First-principles data

[revPBE] In12P6As3BiSb2 [No. 1] (remark: doubtful: it includes the strain energy of another functional's geometry): alloy formation enthalpy from the Cm parent compounds In4P2AsSb and In4P2AsBi = 0.302 meV atom⁻¹